Computed values

Ru substituting for Al at the Σ3 (111)[1-10] symmetric tilt grain boundary in CsCl-type NiAl (GB solute coverage = 1.76 atoms nm⁻²) was studied in r2SCAN + Landauer transport (remark: this method missed its lab check on pure metals' clean boundaries; may not be converged), where its ΔRA relative to the clean boundary equals 0.317 fΩ m², its ASR (area-specific resistance) equals 1.02 fΩ m², its R̄ equals 52.3 % and its Landauer conductance per unit area equals 0.5146 ×10¹⁵ S/m².
the reaction Ir(acac)3* → Ir(CH3C(O)CC(CH3)O)(acac)2* + H* on Ir(111) precovered with 3.1 C2H5 per nm² (1.61 nm² cell, acac: acetylacetonate) was studied in optB88-vdW//rev-vdW-DF2 (remark: the same calculation in rev-vdW-DF2 missed its lab check on clean surfaces' barriers; the barrier may be too high, as the path starts above the reactants' lowest state; any barrier to entering the layer is left out), where its Ea,app (from the gas-phase reactant) equals -0.65 eV.
Within HSE06 ΔSCF on r2SCAN geometries, an O atom (neighbours Ga at 1.82 Å (which has 4 O), Ga at 1.90 Å (3 O), Zn at 1.98 Å (4 O); 2.97 Å from the defect) at an O vacancy with one H 2.1 Å away (charge -1; as H on metal; the missing O was bonded to 3 Ga; the metals nearest to the vacant site are Ga at 1.5 Å, Ga at 1.6 Å, Ga at 2.1 Å, Ga at 3.2 Å and Zn at 3.3 Å) in amorphous Ga-Zn-O with Ga:Zn = 5:1 (remark: not checked against measurements; a learned potential made the glass; metals trap two of the electrons; without the cell's charged background, about 0.2 eV higher per unit of positive charge) is found to have a ΔEB(O 1s) with respect to the pristine-film O average of -0.43 eV.
N segregated at the Σ5 (310)[001] symmetric tilt grain boundary in fcc Au (solute coverage of one atom per 0.54 nm²) was studied in RPBE (remark: the same calculation in r2SCAN missed its lab check), where its lowest segregation energy, referenced to an interstitial site in bulk Au (negative values favour segregation) equals -0.64 eV.
Within HISS, the O-site Cl dopant in a-Ga2O3 (remark: a learned potential made the glass; not checked against measurements) is found to have a standard deviation over sites of the Fermi level, counted upwards from the conduction band minimum, at which the ion takes two electrons and parts into a neutral O vacancy and a distant ion (charge +1) of 0.17 eV.
the reaction RhCp(CO)2* → RhCp(CO)* + CO* on Rh(111) precovered with 5.7 CO per nm² (1.57 nm² cell) was studied in rev-vdW-DF2 (remark: this method missed its lab check on clean surfaces' barriers), where its transition-state energy relative to the adsorbed reactant equals 0.02 eV and its Ea,app (from the gas-phase reactant) equals -3.37 eV.
Within HSE06 ΔSCF, an O atom (bonded to 2 Si at 1.60 to 1.66 Å with an angle of 136°; 3.3 Å from the defect's centre; 0.6 Å into the Si from the interface) at a Si dangling bond (backed by three Si, a model of the Pb1 centre) with P in place of the Si (charge 0; 0.6 Å into the Si from the interface) in a stack of SiO2/Si(001) stack (remark: atoms' shifts narrowly missed their lab check; one small model of the interface; includes this model's interface dipole) is found to have an O 1s core-level shift with respect to the mean binding energy in the interior of a-SiO2 without the defect of -1.47 eV.
An ordered monolayer of the carboxylic acid C9H18O2 (R-COOH → RCOO* + ½ H2, R = octyl) on clean Ru(10-10) (molecules packed at 4.36 per nm², 1 to a cell) was studied in rev-vdW-DF2 (remark: not checked against measurements), where its ΔE_rxn per molecule (vs uncoated surface + gas, negative if favourable) equals -2.44 eV, its SAM formation energy per area vs the unfunctionalized surface and gas-phase precursor (favorable when negative) equals -10.6 eV/nm² and its Φ_bare equals 5.04 eV.
The recoil ejection of SiF2(OH) from the surface of α-cristobalite SiO2(101) bearing 4.9 F per nm², subsequently dosed with 3.7 HF per nm² (SiF2(OH) launched as a whole with 13.49 eV along the outward normal, its Si having 1 bond to surface O and lying 1.03 Å below the outermost atom, 1.63 nm² surface cell, T = 0 K, single trajectory) was studied in r2SCAN molecular dynamics, where its restoring force on SiF2(OH) at 124.43 fs equals 0.24 eV/Å.
Y on Zr's site in ZrSiO4 (space group I41/amd) (charge +1, spin 1, about C1 symmetry, nucleus: O with 1 Si at 1.66 Å and 2 Zr at 2.22 to 2.29 Å, 6.87 Å from the atom with the most spin) was studied in r2SCAN on HSE06 geometries (remark: the sign means little, as η is near 1), where its electric quadrupole interaction constant eQV_zz/h of O-17 equals 3.81 MHz.
a pair of neutral Hf and Tl atoms in vacuum (energetically lowest electronic state obtained) was studied in scalar-relativistic r2SCAN, where its ΔE from the lowest to the next-lowest electronic configuration found at R = 1.1 Å equals 0.26 eV, its ΔE from the lowest to the next-lowest electronic configuration found at R = 1.2 Å equals 0.48 eV, its ΔE from the lowest to the next-lowest electronic configuration found at R = 1.3 Å equals 0.51 eV, its ΔE from the lowest to the next-lowest electronic configuration found at R = 1.4 Å equals 0.36 eV, its ΔE from the lowest to the next-lowest electronic configuration found at R = 1.5 Å equals 0.12 eV and its ΔE from the lowest to the next-lowest electronic configuration found at R = 1.6 Å equals 0.02 eV.
A recoiling S atom in MoS2 (2H polytype, bonded to 3 Mo, 150-atom cell at 0 K, at r2SCAN+rVV10's lattice, kicked about 3° off the line of one of its bonds, away from that neighbour, 98° from pointing at a bonded neighbour, 133° from the c axis, on a line that passes 0.2 Å from the S atom 4.8 Å ahead, one trajectory after a recoil of 9.09 eV) was studied in r2SCAN molecular dynamics, where its potential energy relative to the perfect crystal at 4.37 fs equals 0.53 eV, its potential energy relative to the perfect crystal at 5.93 fs equals 0.88 eV, its potential energy relative to the perfect crystal at 9.18 fs equals 1.73 eV, its potential energy relative to the perfect crystal at 12.61 fs equals 2.67 eV, its potential energy relative to the perfect crystal at 18.29 fs equals 4.10 eV and its potential energy relative to the perfect crystal at 27.29 fs equals 5.77 eV.